KGeH3 (space group No. 11), interstitial potassium (K(i)), at the chemical potentials of the host's decomposition phases by r²SCAN with HSE06 band edges -> defect formation energy at mid-gap 0.96 eV
baddeleyite-type HfO2, tin substitutional on hafnium paired with a lutetium substitutional on hafnium (SnHf–LuHf) by HSE -> complex binding energy (positive means attraction) for Lu(Hf)^{+} + Sn(Hf)^{0} ⇌ (Lu(Hf)–Sn(Hf))^{+} 0.18 eV, complex binding energy (positive means attraction) for Lu(Hf)^{0} + Sn(Hf)^{0} ⇌ (Lu(Hf)–Sn(Hf))^{0} 0.14 eV, complex binding energy (positive means attraction) for Lu(Hf)^{-} + Sn(Hf)^{0} ⇌ (Lu(Hf)–Sn(Hf))^{-} 0.06 eV, complex binding energy (positive means attraction) for Lu(Hf)^{-} + Sn(Hf)^{2-} ⇌ (Lu(Hf)–Sn(Hf))^{3-} -0.35 eV
(10-11)-oriented MnPSe3 surface (space group No. 148), Se termination above Mn, Se, Se and P, from the bulk band edges by r²SCAN+rVV10 -> E_vac − E_CBM 3.7 eV
(10-1)-oriented Nb2Se3 surface (space group No. 11), Se termination above Se and Se by r²SCAN -> isotropic surface stress f (tensile positive) 0.7 N/m
EuMn2O8 (space group No. 164) by r²SCAN+rVV10 -> exfoliation energy normalised by in-plane area 28.2 meV Å⁻², energy of exfoliation 81 meV atom⁻¹, density of states D(E_F) of the free-standing layer 0.37 per eV per atom, work function of the layer 6.74 eV
chalcopyrite MgSnAs2, arsenic-site vacancy (VAs) by r²SCAN+rVV10 with HSE06 band edges -> unpaired electron number in the q = +1 state 0.00, unpaired electron number in the q = 0 state 1, unpaired electron number in the q = -1 state 0.00
(0001)-oriented Ti2Se3 surface (space group No. 148), Ti termination above 3 Se by r²SCAN -> WF 2.8 eV
Fe3Al (space group Fm-3m), (110) surface, ending in Fe3Al over Fe3Al by r²SCAN -> isotropic surface stress f (tensile positive) 1.6 N/m
InGaZnO4 (space group P2/m), Si on Ga's site next to Zn on Ga's site, an ordered alloy by HSE -> complex binding energy (positive means attraction) for E_F at the VBM 0.20 eV, complex binding energy (positive means attraction) for E_F at midgap 0.57 eV, complex binding energy (positive means attraction) for E_F at the CBM 0.57 eV, complex binding energy (positive means attraction) for neutral pair from neutral constituents 2.94 eV
CuAu-ordered Ga2SbAs (space group No. 115), antimony-site vacancy (VSb), in the growth environment that most promotes this defect by r²SCAN+rVV10 with HSE06 band edges (remark: further charges may be stable) -> defect formation energy at mid-gap 1.80 eV
monoclinic InVO4 (space group C2/m) by r²SCAN -> heat of formation -2.3 eV per atom
YbHCl (space group P4/nmm), (103) surface, ending in YbCl over H, from the bulk band edges by r²SCAN -> E_vac − E_CBM 2.0 eV
Sc2WO6 (space group No. 136), hydrogen at an interstitial site (H(i)) by r²SCAN with HSE06 band edges (remark: further charges may be stable) -> unpaired electron number in the q = +1 state 0.00, unpaired electron number in the q = 0 state 1
K3P6N11 (space group No. 213), carbon substitutional on nitrogen (CN), on the 8c site with fractional coordinates (0.2, 0.2, 0.2) by r²SCAN with HSE06 band edges -> unpaired electron number in the q = +1 state 0.00, unpaired electron number in the q = 0 state 1, unpaired electron number in the q = -1 state 0.00
chalcopyrite CaGeN2 by r²SCAN -> energy above the hull (EAH) 7 meV atom⁻¹, cohesive energy 4.68 eV per atom, volumetric mass density 4.45 g cm⁻³
L12 Mn3Ge (space group No. 221), single phosphorus impurity atom by r²SCAN (remark: it replaces Ge; with a chemical potential of -0.48 eV for the replaced atom) -> impurity solution energy relative to its pure element -0.80 eV
fergusonite LuNbO4 (space group No. 15), nitrogen substitutional on oxygen (NO), at (0.25, 0.03, 0.79), Wyckoff 8f by r²SCAN with HSE06 band edges -> (3+/2+) level relative to the valence band maximum 1.16 eV, (3+/2+) level's depth below the conduction band minimum 4.07 eV
CaFeO3 (space group Pnma), (001) surface, ending in 2 O over O by r²SCAN -> WF 5.7 eV
Sr2YSbO6 (space group No. 14), zirconium substitutional on yttrium (ZrY), in the growth environment that most promotes this defect by r²SCAN with HSE06 band edges (remark: further charges may be stable) -> E_f(q = +1, E_F = E_VBM) -3.13 eV
(110)-oriented Ag2HgGeTe3S surface (space group No. 8), a half layer of Te termination above Hg and, on the other side, a half layer of Te termination above Ag by r²SCAN+rVV10 -> average surface energy of the two slab faces 0.47 J/m2, mean tensile surface stress averaged over in-plane directions 0.1 N/m
CoBi3 (space group P21/c), (011) surface, ending in Bi over Bi and Bi by r²SCAN+rVV10 -> site-projected magnetic moment of the outermost Co atoms 0.63 μ_B
(100)-oriented Chevrel-phase CuMo3S4 surface (space group No. 2), S termination above Cu by r²SCAN -> WF 5.2 eV
Ba5SrAu5 (space group C2/m), (101) surface, ending in Ba5SrAu5 over Ba5SrAu5 by r²SCAN -> WF 2.4 eV
(010)-oriented CrB-type HfPt surface, Pt termination above Hf by r²SCAN -> WF 4.5 eV
ZB InP, sulfur substitutional on phosphorus paired with an oxygen substitutional on phosphorus (SP–OP) by HSE (remark: the host may rearrange around O_P–S_P(0)) -> metastable (+/0) level relative to the valence band maximum 0.85 eV, metastable (+/0) level's depth below the conduction band minimum 0.51 eV
Mg2HgSe3 (space group No. 9), hydrogen at an interstitial site (H(i)) by HSE -> (+/-) level relative to the valence band maximum 1.87 eV, (+/-) level's depth below the conduction band minimum 0.33 eV
(010)-oriented columbite-type NiV2O6 surface, 2 O termination above 4 O, from the bulk band edges by HSE -> E_vac − E_CBM 5.8 eV
alpha-AgSbS2 (space group No. 15), fluorine substitutional on sulfur (FS), Wyckoff position 8f (0.14, 0.15, 0.7), at the chemical potential limit most favorable to the defect by r²SCAN with HSE06 band edges -> E_f(q = +1, E_F = E_VBM) -0.32 eV, E_f(q = -1, E_F = E_VBM) 2.41 eV
chalcopyrite MgSiP2 (space group I-42d), Al on Si's site by r²SCAN with HSE06 band edges (remark: further charges may be stable) -> unpaired electron number in the q = 0 state 1, unpaired electron number in the q = -1 state 0.00
(100)-oriented MgSc2O4 surface (space group No. 227), a half layer of Mg termination above Sc2O4, from the bulk band edges by HSE -> E_vac − E_CBM 1.1 eV
YP5 (space group No. 11), hydrogen at an interstitial site (H(i)), in the growth environment that most promotes this defect by r²SCAN with HSE06 band edges -> defect formation energy at mid-gap 0.94 eV
(110)-oriented MgRh4 surface (space group No. 87), a half layer of Mg termination above Rh by r²SCAN -> outward displacement of the outermost Mg atoms relative to the slab centre -0.06 Å